- Ta2YLaO8 in P2: PBE unit cell dimension a 5.242 Å, b 5.671 Å, lattice constant c 5.427 Å, cell angle beta (conventional cell) 96.59 deg
- ordered NbW0.5Mo0.5S4 in Pmm2, Bi substitutional on Nb (site 1 of 2), dopant: Bi, 12.5%: r2SCAN+D3(BJ) unit cell dimension a 3.272 Å, b 12.19 Å, lattice constant c 5.727 Å, average distance from the impurity site to the 6 nearest atoms 2.685 Å, relative change in mean atomic volume 2.009 %
- CdGeAs2 in Amm2, In substitutional on Ge (site 1 of 2), dopant: In, 12.5%: PBE unit cell dimension a 8.486 Å, b 8.391 Å, lattice constant c 12.15 Å, average distance from the impurity site to the 4 nearest atoms 2.721 Å, relative change in mean atomic volume 0.645 %
- VLiO3 in R-3: PBEsol unit cell dimension a 4.884 Å, lattice constant c 13.96 Å